First-principles data

orthorhombic NiNdC2(111) (Amm2, orthorhombic) by BEEF-vdW, on RPBE's structures -> E_ads(C) from BEEF-vdW 2.18 eV